When a neutral Pb atom on Si's site in bromine-passivated silicon (001) surface with 2×1 periodicity (2.36 nm² cell) is calculated with r²SCAN+rVV10 (remark: this method missed its lab check), the segregation energy to the 6th atomic layer from the 9th (negative = energetically favored) is -0.02 eV.

When formation of cyclo[CH2CH2CH2CHCH]* and H* from cyclo[CH2CH2CH2CH2CH]* on the HfN(100) facet with Hf/N termination is calculated with optB88-vdW//rev-vdW-DF2 (remark: the same calculation in rev-vdW-DF2 missed its lab check), the activation energy from the adsorbed reactant is 0.97 eV.

We ran DFT (r2SCAN) on H_i in the interface region of Al2O3 on In-terminated InP(001) (1.5 Å into the InP from interface 2, the lower cation-terminated (001) face of InP against Al2O3, bonded to 1 P at charge +1, bonded to 2 In at charge -1) (remark: one site in one model; one charge is only metastable; the same calculation in HSE06 missed its lab check) and found that its Fermi level position above the InP VBM where the stable charge state changes between +1 and 0 is 1.44 eV, its Fermi level position above the InP VBM where the stable charge state changes between +1 and -1 is 1.34 eV and its Fermi level position above the InP VBM where the stable charge state changes between 0 and -1 is 1.24 eV.

We ran hybrid DFT (HSE06) on Cd on Si's site in 4H-SiC in P63mc (4H polytype, charge +1, spin 3/2, on the hexagonal site of Si, about C3v symmetry, nucleus: C with 4 Si at 1.88 to 1.89 Å, 2.88 Å from the atom with the most spin, mean of 3 alike, the lower in isotropic coupling's size of 2 such) and found that its ¹³C isotropic hyperfine parameter a_iso is 3.38 MHz, its dipolar ¹³C hyperfine coupling constant T (A∥ = a_iso + 2T) is 1.62 MHz, its spin density integrated over the atom's Voronoi cell is 0.043 electrons, its site-projected net spin of s character (PAW sphere) is 0.002 electrons and its atomic p spin population ρ_p (PAW sphere) is 0.025 electrons.

We ran HSE06 on r²SCAN geometries on an O atom (bonded to 1 In and 2 Ga; to 2 In and 2 Ga without the defect; 3.01 Å from the defect) at an O vacancy holding one H (charge -1; as H on metal; the missing O was bonded to 3 In; nearest metals In at 1.8 Å, In at 2.3 Å, In at 2.5 Å, Zn at 2.9 Å and Ga at 3.0 Å) in amorphous In-Ga-Zn oxide (In:Ga:Zn = 2:3:1) (remark: such values missed their lab check; a learned potential made the glass; metals trap two of the electrons, and in HSE06 such forms are almost never as stable as charge +1) and found that its oxygen-17 quadrupolar coupling C_Q is 6.15 MHz.

We ran r²SCAN on HSE06 geometries on a defect pair of sulfur incorporated on the nitrogen sublattice and an aluminum vacancy defect in w-AlN (charge -1, spin 1/2, about C1 symmetry, nucleus: N with 4 Al at 1.88 to 1.90 Å, 2.89 Å from the atom with the most spin, the lower in isotropic coupling's size of 2 such) (remark: in a test radical the isotropic part was over 25% off the all-electron value) and found that its isotropic hyperfine parameter A_iso of ¹⁴N is 4.38 MHz and its ¹⁴N dipolar HFCC A_dip (A∥ = A_iso + 2A_dip) is 2.04 MHz.

We ran RPBE on rescaled rev-vdW-DF2 geometries on outward migration of hydrogen at Cu(100) (the most weakly bound atom of an adsorbed layer of 10.2 H atoms/nm² (6 per cell), with the others left on the surface, from its most stable site up to 2.15 Å deep to that on the surface) (remark: not checked against measurements; a host atom moved far off its site; metastable, as a structure with another adatom moved lies lower; the saddle leads to a state with another adatom moved) and found that its overall classical barrier height (ZPE excluded) is 0.00 eV.

When one Mn adatom at the A step of Pd(111), the step with a square microfacet is calculated with transition-state theory on r²SCAN+rVV10 with PBEsol's prefactor (remark: this method missed its lab check on barriers; the slab's magnetism may be an artefact), the rate constant k(25 °C) per path for terrace hops is 4.3e+10 s⁻¹ and the rate constant k(100 °C) per path for terrace hops is 9.6e+10 s⁻¹.

When one Ne atom in glassy La2Si2O7 (at one cell's lowest site, centred 2.68 Å from the nearest atom of the undisturbed glass, closest contact Ne to O 2.73 Å, at rest) is calculated with r²SCAN+rVV10 (remark: a learned potential made the glass), the harmonic vibrational frequency of the guest's highest mode with the glass atoms frozen is 150 cm^-1, the harmonic wavenumber ν̃ of the 2nd highest guest mode in a rigid glass matrix is 110 cm^-1 and the 3rd highest guest harmonic frequency in the frozen-host approximation is 50 cm^-1.

When the (112) surface of tetragonal (P42/nmc) HfO2 (indexed on the primitive cell, with water at a chemical potential of -1.5 eV from a free molecule's energy at 0 K, lowest termination found) is calculated with r²SCAN+rVV10 (remark: not checked against measurements), the H2O coverage is 5.5 H2O per nm².

We ran LAK on r²SCAN geometries on an O atom (bonded to 1 Ga and 2 Zn at 1.82 to 1.93 Å) (the lower in coupling of 2 such) in In-Ga-Zn oxide (amorphous, 1:2:1 metal atomic ratio) (defect-free, quenched sample 6) (remark: such values missed their lab check; a learned potential made the glass) and found that its oxygen-17 quadrupolar coupling C_Q is 4.61 MHz.

We ran DFT (r2SCAN) on chlorine interstitial migration in fluorite CaF2 (path: the lowest for long-range travel, charge +1) (remark: it may have changed its form; not checked against measurements) and found that its diffusion barrier with +2% equibiaxial strain applied in the (001) plane (most favourable orientation) is 1.092 eV.

When [Ce(H2P2O7)(H2O)7]⁺(aq) (capped square antiprismatic, doublet, ligand bound by 2 phosphoryl O, protonated at phosphoryl O ×2; ligand, in any protonation state: pyrophosphate) is calculated with ωB97M-V/SMD//B3LYP-D4 with no outer waters, the E(HOMO) is -8.965 eV, the lowest unoccupied molecular orbital (LUMO) energy (state may be diffuse) is 0.308 eV, the continuum solvation free energy ΔG_solv is -514.5 kJ mol⁻¹ and the dipole moment (origin at the center of mass) is 26.85 D.

When RhCl(CO)2* on Al/Rh-terminated RhAl(110) precovered with 5.9 Cl*/nm² (1.01 nm² cell) is calculated with optB88-vdW//rev-vdW-DF2 (remark: the same calculation in rev-vdW-DF2 missed its lab check on clean surfaces; an adsorbed state may be short-lived; it may split as it lands), the change in E_ads with respect to the pristine surface (positive = less strongly bound) is 1.10 eV.

When gaseous YCl3(py) (name: trichloro(pyridine)yttrium) is calculated with binary-encounter-Bethe (BEB) theory on G0W0 levels//ωB97X-D3(BJ) (remark: not checked against measurements), the Maxwellian electron-impact ionization rate coefficient at T_e = 2 eV is 6.5e-16 m³/s, the Maxwellian electron-impact ionization rate coefficient at T_e = 3 eV is 5.8e-15 m³/s, the Maxwellian electron-impact ionization rate coefficient at T_e = 5 eV is 3.8e-14 m³/s and the Maxwellian electron-impact ionization rate coefficient at T_e = 10 eV is 2e-13 m³/s.

We ran B3LYP-D4/C-PCM on the first transition state (TS1) in the aqueous reaction of H2O with Si(OH)2F-OSiH3 (SiO2 model cluster, Si-O bond cleavage) (4 further explicit waters, in pure water, associative path; at this point: Si-O forms) and found that its Si–O(leaving group) distance is 1.637 angstrom, its magnitude of the unstable-mode frequency is 85 cm^-1, its d(Si–O) of the forming bond is 2.187 angstrom and its angle θ between the incipient bond and the bond to the leaving group (LG) is 82 deg.

We ran RPBE on r²SCAN geometries on Be_Ta substitutional defect in amorphous Ru37Ta37N26 (mean over sites) (remark: not checked against measurements; a learned potential made the glass; some hops differ from the host atom's; only 1 site gave a value; sites were chosen for an easy hop of the host's atom) and found that its ΔE_a vs Ta self-diffusion, vacancy hop (barrier difference − binding) is -1.63 eV.

When the etch step (*Si)GeCl3 + H(g) → *Si• + GeHCl3(g) (H• breaking the last Ge-Si back bond, from the Ge side; once the site has reacted with 2 Cl2) on Si0.5Ge0.5(100)-(2×1), with one Cl on each dimer atom (at a site where one Ge atom starts bonded to Cl at 2.17, Cl at 2.17, Cl at 2.17, Si at 2.52 Å, 1.22 nm² cell) is calculated with r²SCAN+rVV10 (remark: includes the strain of a crowded layer; one random arrangement of the alloy), the zero-point energy contribution to the adsorption energy prior to reaction is 0.03 eV.

When a defect pair of gallium incorporated on the aluminum sublattice and an oxygen vacancy defect in corundum (Al2O3) (net spin 1 μB at charge -1 and 0 μB at charge -2) is calculated with HISS (remark: such values missed their lab check), the photoluminescence linewidth at 0 K for recombination of a valence-band hole with the defect in charge state -2 is 0.65 eV.

We ran DFT (r2SCAN) on an O atom (bonded to 1 Al at 1.71 Å and 1 Ta at 1.90 Å with an angle of 139°; 2.0 Å into the amorphous Al2O3 from the electrode's outer plane) in a stack of non-crystalline Al2O3 confined between the (001) faces of two TaN electrodes (remark: one small model of the interface; the stack has a lower, rebuilt form) and found that its oxygen net charge from Bader partitioning of the ground-state density is -1.44 e and its electron gain Δn at the core-hole site (bands within ~1 eV of E_F) is -0.01.

We ran DFT-PBEsol on the band of the antisymmetric C-H stretch of CH2 bonded to two C (mixed with the C-H stretch of CH bonded to two C and Ir; 3 modes per cell) at the reacting site after the step O-H* + Ir(EtCp)(cod) → O-Ir(cod)* + EtCpH (cod = 1,5-cyclooctadiene) on α-cristobalite SiO2(101) with 4.9 single silanols per nm² (1.6 nm² cell) (remark: not checked against measurements; another conformer than in r2SCAN+rVV10; the product may have lower forms; rough, from few k-points) and found that its integrated IR absorption intensity per cell, summed over both in-plane polarisations is 76 km/mol.

We ran PBE0-D3(BJ)/SMD//B3LYP-D4 with 12 explicit outer waters on the aqueous 1:1 reaction between [Hf(OH)6]²⁻ and neutral C3H6O3 yielding [Hf(C3H4O3)(OH)4]²⁻ with loss of 2 H2O (ligand, in any protonation state: L-lactate) (remark: not checked against measurements, and ωB97M-V/SMD's mean absolute error on binding constants is 2.5 log units; a structure keeps a stray imaginary mode) and found that its base-10 logarithm of the equilibrium constant at 25 °C is 11.7.

When an extra Cl atom in amorphous TiSi (in one cell, at the most stable site, with nearby atoms Ti 2.46, Ti 2.47, Ti 2.51, Ti 2.55, Ti 2.70, Ti 2.83 Å away, without zero-point energy) is calculated with PBEsol on rescaled r²SCAN geometries (remark: not checked against measurements; a site's energy may be too low, if the glass itself settled; a most stable site has a host atom moved to another place, and a lower one may have been missed; a learned potential made the glass), the incorporation energy per atom at the most stable site (Cl2 gas reference) is -0.58 eV.

When niobium-vacancy-assisted migration of niobium-site tin in Nb in Im-3m, no. 229 (path: the lowest for long-range travel) is calculated with DFT-PBEsol (remark: an unconfirmed saddle), the migration energy ΔE_m is 0.78 eV.